When a B-on-O substitution in tetragonal barium peroxide [I4/mmm] (1 out of 16) is calculated with MACE-MPA-0+D3(BJ) (machine-learned potential) (remark: doubtful), the substitution energy is 2.10 eV.